Computed values

formula  space group  case  theory  contribution of {100} to the surface area of the equilibrium crystal shape (ECS) [%]
B2 LiMg  Pm-3m, cubic  face: (1 0 0)  r2SCAN+rVV10  26